## product complex of the gas-phase ligand exchange Pt(acac)2 + BH3 → PtH(acac) + BH2OC(CH3)(CHC(CH3)(O)), singlet; acac: acetylacetonate
ωB97M-V//ωB97X-D3(BJ) results
remark: not checked against measurements
enthalpy at 298 K relative to the separated reactants: -161.8 kJ/mol

## elimination of a neutral F atom from gaseous RuF₂(CO)₄⁻ (a loosely bound anionic complex) to form RuF(CO)₄⁻
ωB97M-V//ωB97X-D3(BJ) results
remark: not checked against measurements; far from the other functionals
dissociation energy at 0 K: 3.02 eV